DFT results

hydroxylated (001) surface of monoclinic HfO2 with 7.6 bridging OH groups per nm², band of the Hf-Cl stretch of Cl bonded to Hf (the lower in wavenumber of 2 such; one mode per cell) at the reacting site before the step O-H* + O-HfCl3* → (O)2HfCl2* + HCl (earlier: HfCl4 binds at O-H and loses Cl as HCl; one surface proton had also moved), 1.1 nm² cell by r2SCAN+rVV10 (remark: not checked against measurements; less sure, as it couples to atoms that were held) => per-cell infrared absorption intensity for light polarized normal to the surface 11 km/mol
palladium (111) surface, bare before adsorption, with 3.8 × 10¹⁴ F atoms/cm² adsorbed, 0.79 nm² cell by r2SCAN+rVV10 (remark: its electronic state is in doubt; r2SCAN+rVV10's magnetism here may be an artefact) => avg. Bader charge of F(ads) (fcc hollow, bound to 3 Pd) -0.63 e, mean F–Pd bond distance for F adsorbed in an fcc hollow and coordinated to 3 Pd 2.221 angstrom